Compound	Symmetry	Case	Method	Remark	Result	observed
orthorhombic W2Mo(010) slab	Fmmm	6.7 Å film	PET-OMat-S (machine-learned potential)	-	surface energy 3.1 J/m^2	-
GeSi11	P-4m2	neutral Ge vacancy, 48-atom cell, Si-rich	DFT-PBE	-	energy of formation 3.5 eV	-
rutile GeO2	-	Ga dopant on a Ge site, 1 in 8	DFT (LDA)	doubtful: it includes the strain energy of another functional's geometry	energy of substitution 0.9 eV	-
tetragonal Bi2OS2	P4/nmm	nanosheet, 1 layer	PBE+D3(BJ)	-	electron affinity (EA) 4.1 eV	-
antifluorite K2O	-	-	PBE+D3(BJ)	-	calculated minimum direct band gap 2.433 eV	-
FeSi-type CoGe(001) slab	-	13.9 Å film	revTPSS	-	work function φ 4.5 eV	-
cubic RbW2O6	Fd-3m	-	DFT (LDA)	-	V/N 15 Å³/atom	-
Na3As-type Na3Sb(0001) slab	-	9.5 Å film	DFT-PBE	-	electron affinity (EA) 2.3 eV	Na3Sb (P63/mmc): electron affinity = 2.1 eV
Zr2Ag	I4/mmm	(001) surface, 6.0 Å film	DFT-PBEsol	-	mean NN distance 2.937 Å; geometric slab thickness excluding atomic radii 3.715 Å; minimum interatomic distance 2.937 Å	-
rhombohedral ordered Cd0.5Zn0.5S	R3m	-	PET-OMat-S (machine-learned potential)	-	ΔH_f -0.7 eV/atom	-
BaSrTi2O6	I4mm	-	SCAN	-	V/N 12 Å³/atom	-
alpha-CuInSe2(110) slab	-	10.2 Å film	DFT-PBEsol	-	mean NN distance 2.411 Å; geometric slab thickness excluding atomic radii 8.716 Å; minimum interatomic distance 2.305 Å	-
rutile SnO2(001) slab	P42/mnm	8.0 Å film	PBEsol+D3(BJ)	-	E_vac − E_VBM 6.5 eV	SnO2 (P42/mnm): ionisation energy = 7.9 eV (valence band maximum relative to vacuum)
W2MoS5Se	-	P dopant on a S site (site 4 of 5) in a sheet, 1 in 15	DFT-PBEsol	doubtful	work function φ 5.8 eV	-
rhombohedral Ga2Al2Sb3As	R3m	-	WC	doubtful: it includes the strain energy of another functional's geometry	ΔH_mix relative to GaAlSb2 (R3m) and GaAlAs2 (R3m) 17.86 meV atom⁻¹	-
rhombohedral ordered InSe0.5S0.5	R3m	-	PBE+D3(BJ)	-	incompressibility 29 GPa	-